Relaxed structures from a DFT study of Sc on Al's site at the threading mixed (a+c) dislocation in AlN (P63mc)

They can include metastable forms and reference structures, such as a clean host or a free molecule. Learned potentials proposed many of the starting structures, and made any amorphous part.

The defect in the dipole's cell (Al335N336Sc), relaxed in r2SCAN:
672
Lattice="18.421 -18.8895 1.8583 18.7425 18.8895 -2.6399 0 0 9.9566" pbc="T T T"
N 22.889 11.66 -1.551
N 16.706 11.741 -1.473
Al 27.486 7.251 -1.403
N 19.827 11.699 -1.43
N 15.295 14.498 -1.371
Al 25.935 9.863 -1.273
N 18.458 14.419 -1.255
N 21.547 14.379 -1.287
Al 24.437 7.213 -1.079
Al 13.5 9.941 -1.141
Al 26.075 4.585 -1.033
Al 15.114 7.203 -0.993
Al 22.874 9.876 -1.003
Al 24.456 12.526 -1.025
N 17.294 17.149 -0.976
N 20.377 17.098 -0.982
Al 18.262 7.214 -0.881
Al 21.37 7.204 -0.908
Al 16.656 9.919 -0.94
Al 19.786 9.896 -0.893
Al 15.138 12.651 -0.934
Al 27.902 2.038 -0.766
Al 16.84 4.515 -0.791
Al 19.964 4.519 -0.762
Al 23.041 4.523 -0.834
Al 18.297 12.6 -0.799
Al 21.401 12.572 -0.828
Al 31.475 1.121 -0.674
Al 24.857 1.855 -0.661
Al 34.497 0.979 -0.648
Al 18.689 1.82 -0.569
Al 21.778 1.821 -0.59
Al 16.945 15.33 -0.609
Al 20.058 15.284 -0.583
Al 29.568 -0.498 -0.496
Al 23.595 -0.877 -0.363
Al 26.662 -0.802 -0.362
N 31.961 4.751 -0.369
Al 18.892 18.009 -0.282
Al 25.463 -3.564 -0.086
Al 9.439 0.451 -0.068
Al 33.439 3.74 -0.123
N 30.39 -4.286 0
N 7.097 4.414 -0.011
Al 28.651 -3.464 0.14
Al 6.547 0.777 0.054
Al 3.489 0.866 0.058
Al 27.194 -6.247 0.205
Al 13.182 -3.679 0.234
N 28.948 4.663 0.309
N 8.839 7.101 0.313
Al 5.43 3.537 0.389
Sc 30.556 3.475 0.526
N 10.377 4.269 0.488
N 27.442 7.262 0.474
N 10.411 9.918 0.473
Al 30.36 -6.131 0.564
N 8.713 -4.663 0.627
Al 8.621 3.432 0.606
N 25.895 9.888 0.611
Al 11.768 -6.367 0.704
Al 7.197 6.207 0.707
N 11.969 7.116 0.663
N 7.167 -7.27 0.786
N 26.056 4.556 0.847
N 24.416 7.213 0.807
N 13.523 9.944 0.776
N 32.632 -1.604 0.901
Al 29.027 6.39 0.879
N 15.129 7.192 0.92
N 22.849 9.891 0.889
N 24.407 12.564 0.862
Al 10.255 -9.012 0.969
Al 10.269 -3.875 0.992
N 13.683 4.41 0.972
N 18.272 7.208 1.023
N 21.368 7.201 0.988
Al 27.473 9.015 1.037
N 16.665 9.923 0.967
N 19.779 9.905 1.006
N 15.155 12.667 0.975
Al 32.223 -3.426 1.1
N 27.972 1.955 1.124
N 16.86 4.495 1.117
N 19.98 4.505 1.138
N 23.05 4.508 1.059
Al 10.365 6.123 1.052
N 18.283 12.62 1.104
N 21.368 12.598 1.068
Al 8.741 -6.411 1.197
N 5.813 -4.572 1.161
N 31.424 1.323 1.232
N 24.886 1.823 1.239
Al 11.94 8.971 1.208
N 34.496 1.022 1.255
N 12.505 1.611 1.335
N 15.613 1.762 1.322
N 18.711 1.801 1.333
N 21.802 1.802 1.311
Al 25.989 6.349 1.307
N 20.008 15.319 1.318
N 16.904 15.355 1.296
N 29.554 -0.572 1.375
Al 27.642 3.761 1.401
Al 13.56 6.257 1.426
Al 24.409 8.988 1.369
Al 13.52 11.78 1.371
N 7.789 -1.967 1.497
N 20.535 -0.907 1.545
N 23.616 -0.899 1.536
N 26.678 -0.835 1.533
Al 12.165 3.438 1.548
Al 22.933 6.307 1.549
Al 15.078 9.02 1.467
Al 22.907 11.655 1.537
N 4.716 -1.835 1.6
N 11.324 -1.328 1.636
N 14.359 -0.994 1.64
N 17.448 -0.918 1.577
Al 34.256 -0.81 1.6
Al 16.718 6.314 1.604
Al 19.843 6.312 1.64
Al 18.223 9.012 1.585
Al 21.333 8.991 1.554
Al 16.693 11.723 1.596
Al 19.826 11.687 1.648
N 18.845 18.049 1.616
N 22.325 -14.387 1.711
N 19.215 -14.338 1.721
Al 7.376 -3.748 1.723
N 22.356 -3.617 1.75
Al 15.327 3.582 1.725
Al 24.621 3.635 1.652
Al 15.261 14.45 1.691
N 19.254 -3.612 1.764
N 25.489 -3.591 1.822
Al 31.32 -0.551 1.775
N 9.413 0.483 1.794
Al 18.457 3.614 1.784
Al 21.556 3.612 1.762
N 33.363 3.77 1.754
Al 18.435 14.391 1.819
Al 21.534 14.357 1.796
Al 18.835 -17.982 1.938
N 16.186 -14.262 1.865
N 20.935 -11.684 1.873
N 24.083 -11.735 1.937
N 22.554 -9.018 1.943
N 20.947 -6.315 1.885
N 24.073 -6.32 1.931
N 16.182 -3.631 1.869
N 6.555 0.817 1.944
Al 26.486 1.003 1.897
N 17.84 -11.638 1.964
N 19.436 -8.987 1.96
N 17.851 -6.303 1.964
Al 4.383 -3.644 1.975
N 28.67 -3.485 2.039
Al 14.133 0.834 2.016
N 3.506 0.896 1.957
Al 17.205 0.898 1.999
Al 20.293 0.907 1.986
Al 23.385 0.919 1.954
Al 29.55 1.29 1.962
Al 33.039 1.987 2.026
N 16.35 -8.968 2.125
N 25.699 -9.027 2.07
N 27.222 -6.264 2.116
N 13.156 -3.755 2.101
Al 17.275 17.116 2.1
Al 20.353 17.071 2.094
Al 20.734 -15.297 2.21
N 14.776 -11.582 2.229
N 14.783 -6.335 2.183
Al 19.027 -1.801 2.219
Al 22.112 -1.799 2.199
Al 25.202 -1.761 2.218
Al 28.287 -1.65 2.233
Al 11.173 0.523 2.181
Al 17.675 -15.258 2.287
Al 15.955 -1.822 2.289
Al 9.488 -1.493 2.336
Al 6.337 -1.019 2.277
Al 3.232 -0.925 2.33
N 5.45 3.572 2.296
Al 19.374 -12.578 2.446
Al 22.475 -12.616 2.426
N 13.268 -8.961 2.44
Al 20.824 -4.505 2.388
Al 23.944 -4.496 2.418
Al 12.904 -1.965 2.397
Al 20.986 -9.901 2.515
Al 19.411 -7.196 2.529
Al 22.513 -7.21 2.505
N 30.409 -6.137 2.486
Al 17.748 -4.502 2.459
N 8.633 3.436 2.496
N 30.364 3.7 2.487
Al 16.316 -12.524 2.623
Al 17.903 -9.873 2.614
Al 24.108 -9.93 2.565
Al 25.652 -7.197 2.617
N 11.715 -6.334 2.583
Al 27.119 -4.419 2.573
N 7.225 6.226 2.617
N 11.724 -11.584 2.653
Al 16.35 -7.195 2.691
Al 14.723 -4.547 2.654
Al 8.189 1.591 2.652
Al 5.106 1.742 2.655
Al 2.022 1.801 2.655
Al 27.249 -9.947 2.763
N 10.204 -8.985 2.849
N 10.142 -3.654 2.763
Al 31.904 4.612 2.752
N 28.953 6.361 2.763
Al 14.843 -9.841 2.869
Al 28.802 -7.122 2.879
N 27.422 8.989 2.92
Al 13.295 -12.475 3.018
Al 13.297 -7.2 3.005
N 32.166 -3.441 2.979
N 10.421 6.125 2.974
N 8.686 -6.356 3.076
Al 11.704 -4.547 3.099
Al 30.429 -4.304 3.088
Al 7.098 4.375 3.052
N 11.975 8.96 3.125
N 25.927 6.315 3.195
Al 11.787 -9.847 3.254
N 27.517 3.664 3.269
N 13.587 6.242 3.337
N 24.37 8.971 3.259
N 13.545 11.789 3.288
Al 10.262 -7.241 3.444
N 12.146 3.45 3.44
N 22.89 6.282 3.444
Al 8.809 7.088 3.373
N 15.096 9.018 3.377
N 22.889 11.66 3.427
N 34.215 -0.769 3.493
N 24.551 3.59 3.543
Al 29.084 4.62 3.452
N 16.713 6.3 3.509
N 19.818 6.295 3.54
N 18.221 9.011 3.488
N 21.313 8.984 3.45
Al 10.383 9.911 3.535
N 16.706 11.741 3.504
N 19.827 11.699 3.548
N 7.277 -3.662 3.59
N 31.288 -0.546 3.645
N 15.305 3.562 3.631
Al 10.423 4.296 3.573
Al 27.485 7.242 3.562
N 15.295 14.5 3.607
Al 8.831 -4.621 3.744
N 18.423 3.588 3.688
N 21.507 3.58 3.661
Al 11.951 7.125 3.724
Al 25.935 9.861 3.704
N 18.457 14.42 3.724
N 21.547 14.379 3.691
N 18.847 -17.95 3.84
N 26.436 0.95 3.8
N 29.528 1.298 3.83
Al 13.5 9.94 3.837
Al 7.216 -7.253 3.883
N 4.316 -3.599 3.867
N 14.106 0.8 3.912
N 17.169 0.865 3.899
N 20.249 0.873 3.887
N 23.335 0.879 3.855
N 33.016 2.042 3.907
Al 26.065 4.584 3.938
Al 24.435 7.213 3.899
Al 32.633 -1.665 3.985
Al 13.659 4.452 4.032
Al 15.114 7.203 3.985
Al 16.656 9.919 4.038
Al 22.873 9.876 3.975
Al 24.456 12.525 3.953
Al 15.139 12.651 4.043
N 20.377 17.098 3.996
N 17.292 17.153 4.004
N 20.743 -15.27 4.113
N 18.987 -1.834 4.118
N 22.075 -1.833 4.1
N 25.171 -1.803 4.119
N 28.255 -1.699 4.127
N 11.154 0.554 4.057
Al 23.038 4.522 4.144
Al 18.262 7.214 4.097
Al 21.369 7.204 4.07
Al 19.786 9.896 4.085
N 17.658 -15.229 4.184
N 15.914 -1.861 4.185
N 9.429 -1.384 4.239
N 6.278 -0.964 4.18
N 3.177 -0.88 4.23
Al 27.894 2.032 4.229
Al 16.839 4.515 4.187
Al 19.962 4.519 4.216
Al 18.296 12.6 4.179
Al 21.401 12.572 4.151
N 19.371 -12.56 4.343
N 22.486 -12.594 4.329
Al 5.827 -4.595 4.258
N 20.795 -4.527 4.289
N 23.93 -4.519 4.326
N 12.884 -2.02 4.277
Al 34.482 0.981 4.332
Al 31.401 1.237 4.319
Al 24.852 1.853 4.32
N 20.981 -9.893 4.415
N 19.386 -7.205 4.425
N 22.505 -7.217 4.409
N 17.707 -4.53 4.353
Al 12.505 1.675 4.405
Al 15.596 1.792 4.396
Al 18.688 1.819 4.409
Al 21.776 1.82 4.388
Al 16.944 15.332 4.369
Al 20.058 15.284 4.395
N 16.296 -12.513 4.512
N 17.881 -9.869 4.507
N 24.119 -9.924 4.472
N 25.663 -7.208 4.53
N 14.662 -4.582 4.539
N 27.12 -4.45 4.49
Al 29.569 -0.503 4.494
N 8.138 1.654 4.543
Al 17.364 -17.04 4.567
N 16.307 -7.209 4.581
Al 7.737 -2.042 4.596
Al 20.513 -0.889 4.622
Al 23.595 -0.879 4.615
Al 26.662 -0.804 4.616
N 1.976 1.843 4.554
N 5.064 1.789 4.554
N 31.857 4.686 4.645
N 27.277 -9.956 4.679
Al 4.687 -1.868 4.678
Al 11.293 -1.21 4.731
Al 14.345 -0.952 4.716
Al 17.431 -0.894 4.654
Al 18.892 18.009 4.696
Al 19.238 -14.371 4.804
Al 22.342 -14.416 4.785
N 14.802 -9.852 4.756
N 28.835 -7.138 4.798
Al 19.24 -3.595 4.842
Al 22.334 -3.6 4.823
N 13.245 -12.489 4.9
N 13.241 -7.227 4.89
Al 25.462 -3.566 4.893
Al 9.439 0.451 4.91
Al 33.396 3.716 4.857
Al 16.192 -14.311 4.961
Al 17.866 -11.659 5.049
Al 20.945 -11.698 4.951
Al 24.076 -11.748 5.005
Al 19.443 -8.988 5.041
Al 22.547 -9.016 5.017
Al 17.854 -6.292 5.048
Al 20.938 -6.304 4.963
Al 24.054 -6.306 5.004
N 11.62 -4.627 4.968
N 30.389 -4.289 4.98
Al 16.18 -3.606 4.954
Al 6.546 0.777 5.032
Al 3.487 0.867 5.037
N 7.095 4.414 4.967
N 11.738 -9.867 5.136
Al 25.678 -9.027 5.137
Al 28.649 -3.467 5.12
Al 16.372 -8.973 5.214
Al 27.194 -6.248 5.185
Al 13.181 -3.68 5.213
Al 14.818 -11.624 5.322
N 10.203 -7.271 5.324
Al 14.803 -6.317 5.277
N 28.967 4.659 5.317
N 8.839 7.101 5.291
Al 5.428 3.537 5.367
N 27.429 7.263 5.441
Al 13.31 -8.979 5.533
Al 30.36 -6.133 5.543
N 10.377 4.27 5.465
N 10.411 9.918 5.451
N 8.713 -4.663 5.605
Al 8.62 3.432 5.584
N 11.968 7.116 5.642
N 25.893 9.889 5.589
Al 11.779 -11.617 5.747
Al 11.767 -6.368 5.682
Al 30.545 3.918 5.715
Al 7.197 6.207 5.685
N 7.168 -7.271 5.764
N 26.049 4.565 5.817
N 24.413 7.215 5.786
N 13.523 9.943 5.754
N 24.406 12.565 5.84
Al 10.255 -9.014 5.948
N 32.63 -1.601 5.889
N 13.683 4.41 5.95
Al 29.011 6.424 5.853
N 15.129 7.191 5.898
N 16.665 9.921 5.945
N 22.848 9.891 5.867
Al 10.268 -3.875 5.971
N 23.048 4.508 6.037
Al 10.365 6.123 6.03
N 18.272 7.207 6.001
N 21.367 7.202 5.966
Al 27.468 9.017 6.014
N 19.778 9.905 5.985
N 21.368 12.598 6.047
N 15.157 12.663 5.952
N 5.813 -4.572 6.139
Al 32.223 -3.425 6.076
N 27.955 1.956 6.113
N 16.86 4.494 6.095
N 19.98 4.505 6.117
N 18.283 12.619 6.082
Al 8.741 -6.412 6.175
N 34.494 1.031 6.238
N 31.435 1.363 6.219
N 24.883 1.825 6.22
Al 11.94 8.971 6.186
N 12.505 1.61 6.313
N 15.613 1.762 6.3
N 18.711 1.8 6.312
N 21.801 1.802 6.289
Al 25.983 6.353 6.29
Al 24.407 8.99 6.348
Al 13.52 11.779 6.349
N 20.009 15.319 6.296
N 16.904 15.354 6.274
N 29.546 -0.523 6.362
Al 27.616 3.749 6.369
Al 13.559 6.257 6.405
Al 15.078 9.02 6.445
N 17.318 -16.998 6.464
N 7.789 -1.967 6.475
N 20.534 -0.907 6.523
N 23.615 -0.899 6.514
N 26.672 -0.836 6.508
Al 12.165 3.438 6.527
Al 22.93 6.308 6.527
Al 21.332 8.991 6.533
Al 22.906 11.655 6.515
N 4.716 -1.835 6.579
N 11.323 -1.329 6.614
N 14.359 -0.994 6.618
N 17.448 -0.918 6.555
Al 34.255 -0.802 6.58
Al 24.619 3.637 6.631
Al 16.718 6.313 6.582
Al 19.842 6.311 6.618
Al 18.223 9.011 6.563
Al 16.694 11.721 6.574
Al 19.826 11.687 6.627
N 18.845 18.049 6.594
N 22.321 -14.387 6.689
N 19.202 -14.338 6.699
Al 7.376 -3.748 6.702
N 19.254 -3.613 6.742
N 22.355 -3.618 6.728
Al 31.312 -0.53 6.729
Al 15.327 3.582 6.703
Al 21.555 3.612 6.741
N 33.387 3.789 6.735
Al 15.265 14.441 6.669
N 16.144 -14.269 6.846
N 16.181 -3.632 6.847
N 25.488 -3.591 6.801
N 9.413 0.483 6.773
Al 18.457 3.613 6.762
Al 18.436 14.39 6.797
Al 21.534 14.356 6.774
Al 18.83 -17.98 6.917
N 20.933 -11.685 6.851
N 24.082 -11.735 6.915
N 17.835 -11.642 6.942
N 19.434 -8.989 6.938
N 22.554 -9.018 6.921
N 17.85 -6.304 6.943
N 20.947 -6.315 6.864
N 24.073 -6.32 6.909
N 6.555 0.817 6.922
N 3.506 0.896 6.935
Al 23.384 0.919 6.931
Al 26.487 0.999 6.872
Al 29.604 1.406 6.916
N 25.699 -9.026 7.048
Al 4.383 -3.644 6.953
N 28.673 -3.473 7.017
Al 14.133 0.834 6.994
Al 17.205 0.898 6.977
Al 20.292 0.907 6.964
Al 33.038 2.011 7.003
N 16.347 -8.973 7.104
N 27.224 -6.26 7.095
N 13.156 -3.755 7.08
Al 17.276 17.114 7.077
Al 20.353 17.07 7.072
Al 20.727 -15.296 7.187
N 14.771 -11.597 7.205
N 14.782 -6.336 7.162
Al 19.027 -1.801 7.197
Al 22.111 -1.799 7.177
Al 25.202 -1.761 7.196
Al 28.291 -1.63 7.2
Al 11.173 0.522 7.16
Al 17.655 -15.256 7.26
Al 15.955 -1.823 7.267
Al 9.488 -1.492 7.314
Al 6.337 -1.019 7.255
Al 3.232 -0.925 7.308
N 5.451 3.572 7.274
Al 19.371 -12.579 7.424
Al 22.473 -12.616 7.404
N 13.267 -8.965 7.417
Al 17.748 -4.503 7.437
Al 20.824 -4.505 7.367
Al 23.944 -4.497 7.396
Al 12.904 -1.966 7.375
Al 20.985 -9.901 7.493
Al 24.108 -9.93 7.543
Al 19.41 -7.197 7.507
Al 22.513 -7.21 7.483
N 30.409 -6.137 7.465
N 8.633 3.435 7.474
N 30.419 3.732 7.494
Al 16.314 -12.531 7.604
N 11.717 -11.583 7.625
Al 17.902 -9.876 7.592
Al 25.653 -7.195 7.595
N 11.715 -6.336 7.561
Al 14.723 -4.548 7.633
Al 27.122 -4.413 7.55
Al 8.189 1.591 7.63
Al 5.106 1.742 7.633
Al 2.023 1.802 7.632
N 7.226 6.226 7.595
Al 27.249 -9.947 7.741
Al 16.349 -7.198 7.669
N 10.143 -3.655 7.742
N 28.953 6.393 7.73
Al 14.841 -9.846 7.846
N 10.203 -8.987 7.829
Al 31.979 4.652 7.764
Al 28.803 -7.121 7.858
N 27.421 8.993 7.897
Al 13.292 -12.467 7.98
Al 13.298 -7.202 7.983
N 32.173 -3.453 7.955
Al 7.099 4.375 8.03
N 10.421 6.125 7.952
N 8.685 -6.356 8.054
Al 11.704 -4.548 8.077
Al 30.43 -4.304 8.064
N 11.975 8.96 8.103
Al 11.788 -9.845 8.234
N 27.52 3.67 8.227
N 25.933 6.317 8.177
N 24.37 8.971 8.237
N 13.587 6.242 8.315
N 13.545 11.789 8.266
Al 10.261 -7.241 8.423
N 12.146 3.45 8.419
Al 29.066 4.665 8.411
N 22.891 6.283 8.422
Al 8.809 7.088 8.351
N 15.095 9.018 8.356
N 21.313 8.984 8.429
N 34.213 -0.771 8.472
N 24.558 3.594 8.523
N 16.714 6.3 8.488
N 19.819 6.295 8.518
N 18.221 9.011 8.467
Al 10.383 9.911 8.513
N 7.277 -3.662 8.568
N 31.28 -0.593 8.6
N 15.305 3.562 8.61
N 21.509 3.58 8.64
Al 10.424 4.297 8.551
Al 8.831 -4.621 8.722
N 18.424 3.588 8.666
Al 11.951 7.125 8.702
N 18.848 -17.95 8.818
N 4.316 -3.599 8.845
N 23.339 0.88 8.833
N 26.447 0.953 8.777
N 29.591 1.356 8.829
Al 7.216 -7.252 8.862
Al 32.637 -1.697 8.946
N 14.106 0.801 8.89
N 17.17 0.866 8.877
N 20.25 0.874 8.866
N 33.022 2.042 8.893
N 11.154 0.554 9.035
Al 13.66 4.452 9.011
N 20.746 -15.27 9.09
N 18.987 -1.833 9.096
N 22.075 -1.832 9.079
N 25.171 -1.8 9.098
N 28.251 -1.685 9.094
N 17.668 -15.226 9.156
Al 5.827 -4.595 9.236
N 15.914 -1.86 9.163
N 9.429 -1.384 9.217
N 6.278 -0.965 9.158
N 3.177 -0.88 9.208
N 19.373 -12.558 9.321
N 22.487 -12.593 9.307
N 17.707 -4.529 9.331
N 20.796 -4.526 9.267
N 23.93 -4.518 9.304
N 12.885 -2.019 9.255
N 20.982 -9.892 9.393
N 19.388 -7.204 9.403
N 22.506 -7.216 9.388
Al 12.505 1.675 9.383
Al 15.596 1.793 9.374
Al 17.366 -17.036 9.542
N 16.301 -12.505 9.49
N 17.883 -9.866 9.484
N 24.12 -9.923 9.451
N 25.664 -7.207 9.508
N 14.663 -4.581 9.517
N 27.122 -4.446 9.467
N 8.138 1.654 9.521
N 1.979 1.843 9.532
N 5.065 1.789 9.533
N 16.308 -7.207 9.558
Al 7.737 -2.042 9.574
Al 17.431 -0.893 9.633
Al 20.514 -0.889 9.601
N 27.278 -9.955 9.658
N 14.806 -9.845 9.731
Al 4.687 -1.868 9.656
Al 11.293 -1.21 9.71
Al 14.345 -0.952 9.694
Al 19.244 -14.37 9.781
Al 22.344 -14.416 9.763
N 13.248 -12.468 9.849
N 28.835 -7.137 9.776
Al 19.24 -3.594 9.821
Al 22.335 -3.599 9.802
Al 16.216 -14.303 9.938
Al 20.947 -11.697 9.929
N 13.242 -7.225 9.867
Al 20.939 -6.303 9.941
N 11.62 -4.626 9.946
Al 16.18 -3.605 9.932
Al 17.87 -11.654 10.029
Al 24.076 -11.747 9.984
Al 19.445 -8.986 10.02
Al 22.548 -9.016 9.995
Al 17.855 -6.291 10.026
Al 24.055 -6.305 9.982
N 11.741 -9.862 10.114
Al 25.679 -9.026 10.115
Al 16.374 -8.97 10.193
Al 14.822 -11.615 10.302
N 10.204 -7.27 10.302
Al 14.804 -6.316 10.255
Al 13.313 -8.975 10.513
Al 11.791 -11.61 10.733
N 17.325 -16.996 11.44
